First-principles data

r2SCAN gives triclinic Cu3Na3P2Se2S6 (space group P1, #1) a volume per atom of 20.9 Å³ per atom. r2SCAN+rVV10 gives VSnGe (space group P3212) a volume per atom of 17.0 Å³ per atom. r2SCAN+rVV10 gives monoclinic VSr2N3 (space group C2/c, #15) a volume per atom of 15.9 Å³ per atom. OFR2 gives orthorhombic Zr3Cd (space group Fmmm, #69) a volume per atom of 21.6 Å³ per atom. r2SCAN predicts that LaRuIrAsP (space group C2221) has a volume per atom of 18.7 Å³ per atom. PBEsol predicts that Mg6InBi5 (space group P-1) has a volume per atom of 26.8 Å³ per atom. MS-B86bl gives hexagonal NbB2 (space group P63/mmc, #194) a volume per atom of 9.9 Å³ per atom. PET-OMat-S (machine-learned potential) predicts that trigonal InAu3Sc2 (space group P-3m1, #164) has a volume per atom of 19.8 Å³ per atom. r2SCAN predicts that Zr3GeO (space group Cmcm) has a volume per atom of 16.8 Å³ per atom. PBEsol gives rhombohedral InZrSeS (space group R3m, #160) a volume per atom of 22.6 Å³ per atom. SevenNet-l3i5 (machine-learned potential) gives monoclinic Li4SeO5 (space group C2/c, #15) a volume per atom of 10.1 Å³ per atom. PBEsol gives tetragonal ZnRhHf2 (space group P4/mmm, #123) a volume per atom of 17.1 Å³ per atom. HSE06 predicts that orthorhombic AlNiCeSi3 (space group Cmcm, #63) has a volume per atom of 16.3 Å³ per atom. r2SCAN predicts that monoclinic Cs8S2TeSe (space group C2/m, #12) has a volume per atom of 50.1 Å³ per atom. PBEsol gives MgPd3Au3 (space group P63/m) a volume per atom of 15.9 Å³ per atom. r2SCAN+SOC predicts that tetragonal BiPdMg2 (space group P4/mmm, #123) has a volume per atom of 21.1 Å³ per atom.